LuGe2 (Cmmm) (-2% biaxial strain in the (100) plane) was studied in DFT-PBEsol, where its cell volume per atom equals 19 Å^3/atom.